Simulation summary

DFT-r2SCAN predicts that H_i defect in amorphous In-Ga-Zn oxide, cation ratio In:Ga:Zn = 2:1:3 (remark: a learned potential made the glass; the activation energy is too high, to judge by measurements) has a standard deviation over samples of the long-range migration barrier from the deepest site (charge +1) of 0.13 eV.

DFT-r2SCAN gives interstitial H in amorphous In-Ga-Zn oxide (In:Ga:Zn = 1:3:2) (remark: a learned potential made the glass; the activation energy is too high, to judge by measurements) a standard deviation over samples of the long-range migration barrier from the deepest site (charge +1) of 0.20 eV.